Compound; Symmetry; System; Functional; Remark; Result
reaction dmap* + N2H4* → Hdmap* + NH2NH* on Cu(111); -; Hdmap: 1-dimethylamino-2-propanol, dmap: 1-dimethylamino-2-propoxide; harmonic transition-state theory on r2SCAN+rVV10//rev-vdW-DF2; the same calculation in rev-vdW-DF2 missed its lab check on barriers; "log10(k_f/s⁻¹) at 200 °C, per site at unit coverages 5.0; log10(k_f/s⁻¹) at 300 °C, per site at unit coverages 6.3; log10(k_f/s⁻¹) at 400 °C, per site at unit coverages 7.2; log10 of the reverse rate constant in s⁻¹ at 300 °C, per site at unit coverages 10.3"
electron-induced dipolar dissociation of gaseous AlH(SH) into H⁻ and Al(SH)⁺; -; -; CCSD(T)//ωB97X-D3(BJ); not checked against measurements; thermodynamic energy threshold E_thr at 0 K 9.63 eV
AP-stacked MoS2/WS2 vdW heterobilayer (bottom → top, AbA BaB); -; stacking order: bottom → top, anions: uppercase, in-plane lattices: strained to match; r2SCAN+rVV10; not checked against measurements; "VB edge position at Γ relative to E_vac on the upper side -5.604 eV; contribution of layer 1 from the bottom to the valence band maximum 40 %; contribution of layer 2 from the bottom to the valence band maximum 60 %; conduction band minimum at K relative to the top vacuum level -4.357 eV; fraction of the CBM state localized on layer 1 from the bottom 100 %; fraction of the CBM state localized on layer 2 from the bottom 0.00 %"
aqueous oxidation of the Si-Si bond of Si(BH3⁻)(SiH3)(OH)-SiH3 (a cluster model of silicon with boron) by peracetic acid; -; extra explicit H2O: 3, etchant: 1 mol/L, mechanism: one-step oxidation; ωB97M-V/SMD//B3LYP-D4; "this method missed its lab check; the change with temperature is unreliable"; "free energy of activation ΔG_act (80 °C, max. rise from reactants or any prior minimum) 120.3 kJ mol⁻¹; log10 of the Eyring rate constant per bond (s⁻¹) at 80 °C and 1 M etchant -4.9"
dried a-SiO2 with strained, exposed Si atoms and 1.4 free OH groups per nm²; -; "O atom (in C5H9O2; bonded to C, and to Si of the surface) of reacted tBuCOOH (split into C5H9O2 (on Si) and H (on O)), adsorbate coverage of 0.69 per nm²"; r2SCAN ΔSCF on r2SCAN+rVV10 geometries; "not checked against measurements; one small patch, and a learned potential made the glass; the surface is metastable, as it has a lower form; other products may be lower"; "core-level O 1s binding-energy shift (relative to O bonded to C in gaseous tBuCOOH) 1.19 eV; initial-state part of the O 1s shift (relative to O bonded to C in gaseous tBuCOOH) 2.12 eV; final-state (screening) part of the O 1s shift (relative to O bonded to C in gaseous tBuCOOH) -0.93 eV"
reaction of Zn(C2H5)2 with N2H4 to form Zn(NH2NH)(C2H5) and C2H6 in the gas phase; -; -; ωB97M-V//ωB97X-D3(BJ); -; "Eckart tunneling coefficient of the highest-lying transition state at 100 °C 7.5; Eckart tunneling coefficient of the highest-lying transition state at 200 °C 3; Eckart tunneling coefficient of the highest-lying transition state at 300 °C 2; Eckart tunneling coefficient of the highest-lying transition state at 400 °C 1.6"
amorphous In-Ga-Zn-O (In:Ga:Zn = 1:4:1); -; -; DD-RSH-CAM (Thomas-Fermi range); "a learned potential made the glass; this method's gaps are too wide, to judge by measurements; larger cells give narrower gaps"; theoretical band gap with tail states 4.92 eV
amorphous In-Ga-Zn-O (In:Ga:Zn = 2:3:1); -; "O atom (bonded to 3 In and 1 Zn; 2.50 Å from the defect) at an O vacancy holding one H (charge +1; as H on metal; the missing O was bonded to 2 In, 1 Ga and 1 Zn; nearest metals Ga at 1.8 Å, In at 2.1 Å, Zn at 2.5 Å, In at 2.5 Å and In at 3.6 Å)"; LAK on r2SCAN geometries; "such values missed their lab check; a learned potential made the glass"; ¹⁷O QCC (C_Q) 2.74 MHz
hydrogen interstitial in low-density a-InGaZnO4 with a density of 4.75 g cm⁻³; -; -; r2SCAN; "a learned potential made the glass; not checked against measurements; in r2SCAN it would probably ionise first at some sites"; standard deviation over sites of the lowest single-hop migration barrier for H moving between metal atoms, charge state -1 0.30 eV
gas-phase reaction GaBr3(CO) → GaBr3 + CO; -; -; ωB97M-V//PBE0-D3(BJ); this method missed its lab check; "bond dissociation enthalpy, ΔH_298 22.1 kJ mol⁻¹; ΔG_rxn at 298 K and 1 bar -17 kJ mol⁻¹; ΔG_rxn at 500 K and 1 bar -45 kJ mol⁻¹; ΔG_rxn at 700 K and 1 bar -72 kJ mol⁻¹"
an O vacancy with added NH near the interface of amorphous Al2O3 on amorphous InGaZn4O7; -; 0.2 Å into the amorphous Al2O3 from interface 1; HSE06; "one site in one model; the passivant doesn't stay bonded at the defect; this method missed its lab check"; isotropic hyperfine coupling constant A_iso of the 14N nucleus with the most spin density, charge state +1 22.0 MHz
α-Al2O3; -; point defect Hf_Al, charge 0, spin 1/2, about C3 symmetry, nucleus: Al with 6 O at 1.85 to 1.99 Å, 5.02 Å from the atom with the most spin, mean of 3 alike; DD-PBE0 on HSE06 geometries; the isotropic part lacks core polarization; "²⁷Al Fermi contact coupling A_iso 3.20 MHz; b(²⁷Al) = (A_∥ − A_iso)/2 0.32 MHz"
surface-bound SiC on silicon-terminated CoSi2(111); -; -; rev-vdW-DF2; this method missed its lab check; ΔE_f (vs. CH4(g), SiH4(g), H2(g)) 2.08 eV
Ti2Ni2In intermetallic; P4_2/mnm; relaxed using the r2SCAN functional; r2SCAN with spin–orbit coupling + Boltzmann transport with a constant mean free path; not checked against measurements; "transverse orbital magnetoresistance ratio averaged over three axes for field times mean free path of 100 T nm 2.7 %; transverse orbital magnetoresistance ratio averaged over three axes for field times mean free path of 1000 T nm 44 %; orbital contribution to the longitudinal magnetoresistance at Bλ = 100 T nm, averaged over x, y and z 1.2 %; orbital contribution to the longitudinal magnetoresistance at Bλ = 1000 T nm, averaged over x, y and z 18 %"
amorphous SiO2 between W(110) electrodes with 1.8 more O per nm²; -; "O atom (bonded to 2 Si at 1.62 to 1.63 Å with an angle of 133°; 3.2 Å into the amorphous SiO2 from the electrode's outer plane) in a stack"; r2SCAN; "one small model of the interface; the stack has a lower, rebuilt form"; "net atomic charge of O from Bader analysis of the ground state -1.68 e; increase in electron population on the core-hole atom from states within about 1 eV of the Fermi energy 0.00"
dissociative attachment of a free electron to MoH(CO)3 (gas phase, products Mo(CO)3⁻ and H); -; -; PBE0-D3(BJ)//ωB97X-D3(BJ); not checked against measurements; thermodynamic energy threshold E_thr at 0 K 0.38 eV
monoclinic Hf0.5Zr0.5O2, space group P21/c, doped with gallium (6.25% of cation sites) and containing 1.56% compensating oxygen vacancies; -; lattice-matched to the polar phase's (001) plane under -1% biaxial strain, own minimum-energy orientation, cation disorder from a single Hf15Zr15Ga2O63 SQS; HSE06 on r2SCAN+rVV10 geometries; not checked against measurements; "HOMO energy relative to the polar Pca2_1 film, anion-aligned -0.09 eV; CBM relative to the polar Pca21 film's CBM, anion-aligned 0.11 eV"
amorphous In-Ga-Zn-O (In:Ga:Zn = 1:1:4); -; "O atom (bonded to 1 Ga and 3 Zn; 3.31 Å from the defect) at an O vacancy holding one H (charge -1; as H on metal; the missing O was bonded to 1 In, 1 Ga and 2 Zn; nearest metals Zn at 1.6 Å, In at 1.6 Å, Zn at 2.1 Å, Zn at 2.4 Å and Ga at 2.9 Å)"; HSE06 on r2SCAN geometries; "such values missed their lab check; a learned potential made the glass; it may ionize in a larger cell; metals trap two of the electrons, and in HSE06 such forms are almost never as stable as charge +1; the sign means little, as η is near 1"; ¹⁷O QCC (C_Q) -2.31 MHz
wurtzite GaN with Ca on 4.17% of the cation sites and Nb on 2.08% of the cation sites; -; stress-free, one quasi-random Ga45Ca2NbN48 cell, single domain; r2SCAN; not checked against measurements; "elastic constant C11 331 GPa; elastic constant C12 129 GPa; elastic constant C13 100 GPa; elastic constant C33 352 GPa; elastic constant C44 88 GPa"
bare Cu(111) vs. methylated a-SiO2 as a SiOCH model (2.8 nm⁻² Si-CH3, 1.4 nm⁻² OH); -; "initial uptake of RuO4 after the inhibitor bis(dimethylamino)dimethylsilane (100 Pa; a full layer wherever it stays), precursor partial pressure 10 Pa"; transition-state theory on r2SCAN+rVV10 (no better than guessing on published processes); "this method missed its lab check on sticking probabilities; first steps on ideal surfaces, not a film's selectivity; one patch of a glass that a learned potential made; the limits are for a further step that takes 1 s or no time; the slab may have a lower form; this approach missed its lab check on selectivity; uptake on Cu(111) may be too high; uptake on SiOCH may be too low"; "lower bound on the base-10 logarithm of the uptake rate on Cu(111) relative to SiOCH at 250 °C 1.1; lower bound on the base-10 logarithm of the uptake rate on Cu(111) relative to SiOCH at 350 °C 1.3; upper estimate of log10 of the uptake rate on Cu(111) relative to SiOCH at 250 °C 3.8; upper estimate of log10 of the uptake rate on Cu(111) relative to SiOCH at 350 °C 5.9"
Mo(110)-(2×1) with 0.5 ML of O in threefold hollow sites; -; "F atom (bonded to 3 Mo of the surface; one of 2 alike) of reacted XeF2 (split into Xe (with no bond to the surface) and 2 × F (on Mo)), adsorbate coverage of 0.89 per nm²"; r2SCAN on r2SCAN+rVV10 geometries; other products may be lower; "Bader atomic charge q(F) in the electronic ground state -0.72 e; Q_Bader of F (final state, incl. core-hole charge) -0.06 e; gain in QTAIM electron population of the adsorbate due to the core hole (exaggerates the charge transfer) 0.36"
silicon vacancy close to the Si(001)/Si4O5N2 interface; -; 8.9 Å into the Si from interface 2, Si coordination 4; HSE06; "one site in one model; a nearby site is lower; a lower state of another sort isn't counted; a broken-symmetry spin state; this method missed its lab check"; "E − E_v of Si for the vertical 0 → -1 transition 0.90 eV; Franck-Condon shift in the final state of the 0 → -1 charge transition 0.19 eV; E − E_v of Si for the vertical -1 → 0 transition 0.53 eV; Franck-Condon shift in the final state of the -1 → 0 charge transition 0.19 eV; ΔQ = (Σ m_i ΔR_i²)^½ between charge states 0 and -1 2.4 amu^½ Å"
freestanding (111)-oriented Hf0.5Zr0.5O2 thin film 5 cation layers thick, cut from the ferroelectric orthorhombic Pca2_1 phase; -; polar c axis, layer-by-layer Hf/Zr ordering, NH2⁻ and H⁺ adsorbed on the positive and negative faces respectively, each at 1 per 45 Å²; PBEsol on r2SCAN+rVV10 geometries; not checked against measurements; "surface energy (mean of both faces, relative to the crystal and free NH3 at 0 K) 1.04 J m-2; ΔE vs. bulk m-phase (P21/c) and free NH3 at 0 K 349.2 meV per cation; energy of the uncleaved crystal above the bulk monoclinic phase (space group P21/c) 55.2 meV per cation; NH3 adsorption energy per pair of charges placed on the faces, relative to the clean slab (negative if exothermic) -1.770 eV"
amorphous oxide of In and Zn in the atomic ratio 1:5; -; In atom (bonded to 5 O at 2.08 to 2.30 Å), pristine structure from quench run 1; HSE06 on r2SCAN geometries; "such values missed their lab check, which had only other elements; a learned potential made the glass"; indium-115 quadrupolar coupling C_Q 118 MHz